KPt2Si2 (001) in I4/mmm, tetragonal by GGA-PBE → WF 1.67 eV
ThTe2 in Immm, (013) surface by r²SCAN+rVV10 → WF 5.13 eV